Q: What does HSE06 give for the barium cadmium hafnium oxide Ba3CdHf4O12 (Amm2, #38)?
A: The total magnetic moment per atom is 0.00 μ_B/atom.

Task: estimate the r2SCAN+U+rVV10 result for K2MoCl6 (I4/m).
Answer: total magnetic moment per atom 0.00 μ_B/atom

Q: What does r2SCAN+rVV10 give for Mg2SeI2 (P-3m1)?
A: The total magnetic moment per atom is 0.00 μ_B/atom.

Q: What does r2SCAN give for SrO (strontium oxide) (P3m1, #156)?
A: The total magnetic moment per atom is 0.00 μ_B/atom.

Task: estimate the r2SCAN result for NiBe2Ge (I4/mmm).
Answer: total magnetic moment per atom 0.00 μ_B/atom

Task: estimate the r2SCAN result for the cerium molybdenum oxide CeMo4O13 (Cmm2, #35) (remark: the magnetic order is undecided).
Answer: total magnetic moment per atom 0.00 μ_B/atom

Task: estimate the r2SCAN result for the magnesium manganese nickel silicide MgMn2Ni3Si3 (Pnma, #62).
Answer: total magnetic moment per atom 0.68 μ_B/atom

Task: estimate the r2SCAN+rVV10 result for TlAuBr3 (C2/m).
Answer: total magnetic moment per atom 0.00 μ_B/atom

Task: estimate the r2SCAN result for Li3PS4 (lithium thiophosphate) (I-42m, #121).
Answer: total magnetic moment per atom 0.00 μ_B/atom

Task: estimate the PBE result for CsGeSbS4 (P21, #4).
Answer: total magnetic moment per atom 0.00 μ_B/atom

Q: What does r2SCAN+rVV10 give for chalcopyrite AgTlS2?
A: The total magnetic moment per atom is 0.00 μ_B/atom.

Task: estimate the r2SCAN result for the niobium silicide NbSi (Cmcm, #63).
Answer: total magnetic moment per atom 0.00 μ_B/atom

Q: What does r2SCAN give for the sodium copper iron sulfide NaCuFe2S4 (I-42m, #121)?
A: The total magnetic moment per atom is 0.00 μ_B/atom.

Task: estimate the HSE06 result for the sodium copper oxide NaCuO (I4/mmm, #139).
Answer: total magnetic moment per atom 0.00 μ_B/atom

Task: estimate the PBE result for Na2Mo2O7 (sodium dimolybdate) (P-31m, #162).
Answer: total magnetic moment per atom 0.00 μ_B/atom

Task: estimate the r2SCAN result for the promethium bismuth oxide Pm2Bi4O9 (C2/m, #12) (remark: 4f moments left out).
Answer: total magnetic moment per atom 0.00 μ_B/atom

Q: What does r2SCAN give for LuNi4Al (Cmmm)?
A: The total magnetic moment per atom is 0.00 μ_B/atom.

Task: estimate the r2SCAN result for the Ir-Au-Zn compound IrAu4Zn5 (Amm2, #38).
Answer: total magnetic moment per atom 0.00 μ_B/atom

Q: What does PBE give for LiSi2B (P42/ncm, #138)?
A: The total magnetic moment per atom is 0.00 μ_B/atom.

Q: What does r2SCAN+rVV10 give for HgXe (Pm-3m, #221)?
A: The total magnetic moment per atom is 0.00 μ_B/atom.

Q: What does PBE give for huntite-type yttrium chromium borate?
A: The total magnetic moment per atom is 0.15 μ_B/atom.

Task: estimate the r2SCAN result for the chromium protactinium tungsten oxide Cr2PaWO8 (P2, #3).
Answer: total magnetic moment per atom 0.00 μ_B/atom

Q: What does r2SCAN+D4 give for Bi2O2Se (P-3m1)?
A: The total magnetic moment per atom is 0.00 μ_B/atom.

Task: estimate the r2SCAN result for LiBC3 (Pmm2).
Answer: total magnetic moment per atom 0.00 μ_B/atom